With harmonic transition-state theory on optB88-vdW//rev-vdW-DF2, we obtain for the reaction CH2CH* → C2H2* + H* on Mo(111) (remark: the same calculation in rev-vdW-DF2 missed its lab check on barriers) a log10 of the forward rate constant in s⁻¹ (200 °C) of 10.2, a log10 of the forward rate constant in s⁻¹ (300 °C) of 10.6, a log10 of the forward rate constant in s⁻¹ (400 °C) of 11.0 and a log10 of the backward rate constant in s⁻¹ (300 °C, per site at unit coverages) of 3.6.

Calculations on La2Pd2In (P4/mbm) (r2SCAN structure) with DFT-HSE06 yield a mean Fermi velocity of 5.04 ×10⁵ m/s.

Calculations on an isolated pair of neutral Ar and Lu atoms (lowest electronic state found, classical scattering by the repulsive part of the potential, by centre-of-mass energy) with scalar-relativistic PBE0 (remark: not checked against measurements) yield a momentum-transfer cross section (at 100 eV) of 4.32 Å², a momentum-transfer cross section (at 300 eV) of 2.58 Å², a momentum-transfer cross section (at 1000 eV) of 1.36 Å² and a momentum-transfer cross section (at 3000 eV) of 0.706 Å².

With r2SCAN + a Boltzmann size-effect model, we obtain for L12 Al3Zr ((001) top surface, current along [100], single crystal with fully diffuse surfaces) (remark: not checked against measurements; its bulk resistivity comes from a calculation that missed its lab check) a thin-film resistivity at 295 K (5 nm thick) of 18.7 μΩ cm, a thin-film resistivity at 295 K (10 nm thick) of 14.4 μΩ cm and a thin-film resistivity at 295 K (20 nm thick) of 12.1 μΩ cm.

With r2SCAN on HSE06 geometries, we obtain for a substitutional Sn impurity at the Si site in alpha-quartz SiO2 (charge -1, spin 1/2, about C1 symmetry, nucleus: O with 2 Si at 1.61 to 1.62 Å, 3.33 Å from the atom with the most spin) (remark: a lower, rearranged state exists) a quadrupole coupling eQVzz/h of ¹⁷O of -5.27 MHz and a net spin on the atom (in its Voronoi cell) of 0.038 electrons.

With transition-state theory on optB88-vdW//r2SCAN+rVV10 (no better than guessing on published processes), we obtain for the initial uptake of tetrakis(dimethylamido)zirconium with no inhibitor on clean Ru(0001) surface versus an a-SiO2 surface with 4.1 OH groups per nm² (precursor at 10 Pa) (remark: r2SCAN+rVV10 missed its lab check on sticking probabilities; first steps on ideal surfaces, not a film's selectivity; one patch of a glass that a learned potential made; the slab has a lower form; this approach missed its lab check on selectivity; uptake on Ru(0001) may be too high; uptake on SiO2 may be too high) a log10 of the uptake rate on Ru(0001) over that on SiO2 (150 °C) of 0.0, a log10 of the uptake rate on Ru(0001) over that on SiO2 (250 °C) of 0.0 and a log10 of the uptake rate on Ru(0001) over that on SiO2 (350 °C) of 0.0.

With transition-state theory on rev-vdW-DF2//r2SCAN+rVV10, we obtain for HfCl4 adsorbed on a full inhibitor layer of butylamine (bound by BuNH2 + OH* → C4H10N* + H2O; 4.2 per nm²), less one molecule per cell, on a-HfO2 with a surface OH coverage of 6.7 per nm² (1.19 nm² cell) (remark: not checked against measurements; one patch of a glass that a learned potential made; with estimated vibrations) a Arrhenius activation energy of molecular desorption (250 °C) of 1.67 eV, a log10 of the rate constant of molecular desorption in s⁻¹ (150 °C) of -2.7, a log10 of the rate constant of molecular desorption in s⁻¹ (250 °C) of 1.1 and a log10 of the rate constant of molecular desorption in s⁻¹ (350 °C) of 3.7.

With r2SCAN+rVV10, we obtain for a free-standing (001) film of 4 cation layers cut from polar orthorhombic (Pca21) ZrO2 (polar axis c, with 2 × (O replaced by 2 F) on each face per 27 Å² cell, faces named by its polarization as cut) (remark: not checked against measurements) an energy of the crystal that it was cut from relative to the bulk monoclinic (P21/c) phase of 34.8 meV per cation.

Calculations on a free-standing (001) film of 6 cation layers cut from β (C2/m) Ga2O3 (indexed on a 12.2 × 3.0 × 5.8 Å cell, 2×1 cell, with 4 H2O taken up on each face per 37 Å² cell) with r2SCAN+rVV10 (remark: not checked against measurements) yield a change from the bulk in the spacing between cation layers 1 and 2 (counted from the surface, mean of both faces) of 0.2 %, a change from the bulk in the spacing between cation layers 2 and 3 (counted from the surface, mean of both faces) of 0.0 % and a change from the bulk in the spacing between cation layers 3 and 4 (counted from the surface, mean of both faces) of -0.1 %.

With optB88-vdW//rev-vdW-DF2, we obtain for SiCl3N(CH3)2 adspecies on the Si termination of NbSi2(10-12) (remark: the same calculation in rev-vdW-DF2 missed its lab check on binding energies) a harmonic free energy of adsorption at 10 Pa (200 °C) of 0.54 eV, a harmonic free energy of adsorption at 10 Pa (300 °C) of 0.81 eV and a harmonic free energy of adsorption at 10 Pa (400 °C) of 1.08 eV.

Calculations on an O atom (neighbours Ga at 1.87 Å (which has 4 O), Ga at 1.90 Å (5 O), Ga at 1.93 Å (4 O); 2.35 Å from the defect) at interstitial H (charge -1; as H on metal; nearest metals Ga at 1.7 Å, Ga at 1.8 Å, Ga at 2.3 Å, Ga at 2.8 Å and In at 3.3 Å) in amorphous In-Ga oxide (In:Ga = 1:5) with LAK on r2SCAN geometries (remark: such values missed their lab check; a learned potential made the glass; usually not the lowest form at this charge) yield a quadrupole coupling C_Q of ¹⁷O of 5.06 MHz and a field-gradient asymmetry η of 0.51.

With r2SCAN+rVV10, we obtain for the reaction SiH2Cl* → SiH2* + Cl* (decomposition of an adsorbed fragment; the group's Cl moves to a surface Si atom that is three or more bonds from its site, and its Si atom bonds to a surface Si atom that is two bonds from its site) at the two atoms of one dimer (Si-SiH2Cl and Si-Cl) on otherwise clean Si(001)-2×1 with an in-plane strain of +3.0% (2.51 nm² cell) (remark: not checked against measurements; a bare dimer is flat rather than buckled in some state; on this stretched face a flat dimer may be lower; the path was followed in a higher electronic state) a reaction energy of -0.79 eV.